First-principles data

Formula  Symmetry  Case  Method  Remark  Result
CGe3Ta8  P422  -  DFT-LDA  -  density of electronic states g(E) within roughly 0.4 eV on either side of the Fermi level 0.521 states/eV per atom
BiIn  P4/mmm  -  HSE  -  density of electronic states g(E) within roughly 0.2 eV on either side of the Fermi level 0.457 states/eV per atom; average electron speed at the Fermi level 11.27 10⁵ m/s
Li3AgBr4  I-42m  -  GGA-PBEsol  -  B0 23 GPa
Pb2Zn3S2Te3  R3m  -  HSE  -  calculated minimum direct energy gap 1.138 eV; hole eff. mass (directional harmonic avg.) 0.345 m₀
N6NbTiZr4  P3m1  -  SevenNet-0 (machine-learned potential)  -  wavenumber of the lowest-lying optical phonon at the Brillouin zone centre (negative if imaginary) 80.34 cm^-1
AlBN2  Pmc21  -  PET-OMat-S (machine-learned potential)  -  cell volume per atom 8.2 Å3/atom
PtMn  P4/mmm  +2.25% biaxial strain in the (110) plane  GGA-PBEsol  -  net magnetic moment μ 0.00 μB/atom
AgMnO2  C2/m  -  HSE  not the ground state  wavenumber of the lowest-lying optical phonon at the Brillouin zone centre (negative if imaginary) 82.30 cm^-1